Calculated properties

Compound, Functional, Result
InGaAs2(112) [zincblende (110)]/beryllium telluride (110) stack, r2SCAN+rVV10, ideal work of adhesion 1.31 J/m^2; distance between the closest film and substrate atoms 2.21 Å; potential step due to the interface dipole -0.04 eV
P63/mmc YSF(0001) on P21/m Zn3Mo2O9(001), r2SCAN+rVV10, ideal work of separation (W_sep) 1.00 J/m^2; shortest nearest-neighbor distance across the interface 1.90 Å; interfacial dipole shift 1.47 eV